Simulation summary

Calculations on the reaction Ru(cod)(CO)3* → Ru(cod)(CO)2* + CO* on Ru(0001) (cod: 1,5-cyclooctadiene) with r2SCAN+rVV10//rev-vdW-DF2 (remark: the same calculation in rev-vdW-DF2 missed its lab check; the saddle is mainly another motion than the bond's breaking) yield an energy of the activated complex relative to the reactant in the gas phase of -4.71 eV.
Calculations on the reaction Rh(cod)(Cp)* → Rh(cyclo[CCH2CH2CHCHCH2CH2CH])(Cp)* + H* on Rh(211) (cod: 1,5-cyclooctadiene) with RPBE//rev-vdW-DF2 yield an energy of the activated complex relative to the reactant in the gas phase of 0.55 eV.
With optB88-vdW//rev-vdW-DF2, we obtain for the reaction HF* → F* + H* on Al-terminated θ-CuAl2(001) precovered with 10.9 F per nm² (1.46 nm² cell) (remark: the same calculation in rev-vdW-DF2 missed its lab check on clean surfaces' barriers; the layer has a lower arrangement that the search missed; the barrier may be too high, as the path starts above the reactants' lowest state; the surface itself rearranges; counts from the reactant's rearranged layer; the top may be too high, as its layer is in a higher form than the reactant's; the search may have missed a lower arrangement of the layer; may include a further rebuilding of the surface; any barrier to entering the layer is left out; the saddle is mainly another motion than the bond's breaking) an energy of the activated complex relative to the reactant in the gas phase of 0.02 eV.
Calculations on the reaction AlI3* → AlI2* + I* on Al/Co-terminated CoAl(110) with rev-vdW-DF2 (remark: this method missed its lab check; it probably has a faster way to split) yield an energy of the activated complex relative to the reactant in the gas phase of -3.43 eV.
With optB88-vdW//rev-vdW-DF2, we obtain for the dissociation of adsorbed MoO<sub>2</sub>Cl<sub>2</sub> into adsorbed MoOCl<sub>2</sub> and O on H-precovered Mo(321) (10.8 H atoms per nm²) (1.11 nm² cell) (remark: the same calculation in rev-vdW-DF2 missed its lab check on clean surfaces' barriers; the layer rearranges into a higher form than its reference, and a lower one may exist) an energy of the activated complex relative to the reactant in the gas phase of -3.83 eV and a transition-state energy relative to that on the clean surface, both referenced to the gas phase of 1.97 eV.
Calculations on the reaction chd* → cyclo[CH2CHCHCHCHCH]* + H* on Al-terminated Al3Ti(110) (chd: 1,3-cyclohexadiene) with RPBE//rev-vdW-DF2 yield an energy of the activated complex relative to the reactant in the gas phase of 1.23 eV.
With rev-vdW-DF2, we obtain for F loss from MoF<sub>6</sub>* to give MoF<sub>5</sub>* and F* on the Si-terminated (112) facet of tetragonal-phase MoSi<sub>2</sub> already covered by 9.7 F adatoms per nm² (1.24 nm² cell) (remark: this method missed its lab check on clean surfaces' barriers; the barrier may be too high, as the path starts above the reactants' lowest state; the surface itself rearranges; the layer rearranges into a higher form than its reference, and a lower one may exist; may include a further rebuilding of the surface; any barrier to entering the layer is left out) an energy of the activated complex relative to the reactant in the gas phase of -0.39 eV.
With RPBE//rev-vdW-DF2, we obtain for the reaction Ti(CH3)2Cp2* → Ti(CH2)(CH3)Cp2* + H* on Si-terminated C54-TiSi2(111) an energy of the activated complex relative to the reactant in the gas phase of 1.18 eV.